DFT results

When an isolated sheet of GeSb2S4 is calculated with r²SCAN, the calculated bandgap energy is 0.28 eV. We ran PBE on an isolated sheet of InSbTe3 (ε_biax = -3% in plane) and found that its mean distance to the closest neighbouring atom is 2.947 Å, its z_max − z_min of the atomic positions is 7.478 Å, its shortest Te–neighbor distance in the first coordination shell is 2.903 Å and its longest Te–X distance (X = first-shell neighbor) is 3.209 Å. We ran PBEsol on perovskite SrTaNO2 (I4/mcm) (-2.4% biaxial strain in the (001) plane) and found that its electron effective mass is 0.32 m_e. When Zr2PbBaO6 (Cm, monoclinic) is calculated with PBEsol, the formation energy per atom is -2.99 eV per atom. We ran WC on V6O7F5 (Amm2, orthorhombic) (Amm2 ordering, 43% unlike pairs) and found that its net magnetic moment μ is 0.61 μB per atom. We ran PBE on Nb2Ta2CN3 (P4/mmm, tetragonal) and found that its formation energy per atom is -0.87 eV per atom. We ran PBE on hexagonal cadmium telluride (+1% (0001) biaxial strain) and found that its (0001) out-of-plane strain is -0.710 %. When SnGeSeTe (R3m) is calculated with PW91, the calculated bandgap energy is 0.49 eV. When Al2CuTa (I-4m2, tetragonal) is calculated with EAM (force field) (remark: doubtful: it relaxed to a cell whose proportions differ from the given one's by over 8%), the lowest ω_opt(Γ) (< 0 if imaginary) is 105.2 1/cm. When AlGaN2 (P3m1, trigonal) (-0.75% (11-20) biaxial strain) is calculated with PET-OMat-S (machine-learned potential), the strain energy is 1.577 meV/atom and the average in-plane stress (tensile positive) is -2.968 GPa. We ran GW (G₀W₀@PBE) on zinc blende gallium antimonide (ε_[111] = +1.5%, uniaxial) and found that its calculated bandgap energy is 0.88 eV. When unstrained GaSb (cubic, F-43m) is measured, the band gap is 0.7 eV (300 K). When SnFe2PbO6 (P4/mmm, tetragonal) is calculated with PBE, the density of states within about 0.2 eV of the Fermi energy is 0.386 states/eV per atom and the maximum local spin moment is 2.711 Bohr magnetons.